| Crystal | Symmetry | Theory | Remark | Result |
|---|---|---|---|---|
| tetragonal W$_2$Mo$_2$Ge$_3$Si$_5$ | P4mm | PBEsol | - | volume 13.9 Å³/atom |
| cubic PdZn$_7$ | Fm$\bar{3}$m | TPSS | - | volume 13.7 Å³/atom |
| orthorhombic Ta$_2$WZrC$_4$ | Cmmm | OFR2 | doubtful: it includes the strain energy of another functional's geometry | formation energy -0.63 eV/atom |
| rhombohedral MgCrBr$_6$ | R$\bar{3}$ | PBEsol | - | density of states within about 0.2 eV of the Fermi level 0.504 states/eV per atom; spin polarisation near the Fermi level 90.62 %; shear modulus (Hill average) 17.99 GPa; Young's modulus (Hill average) 45.45 GPa; elastic constant C11 53.53 GPa; elastic constant C12 16.82 GPa |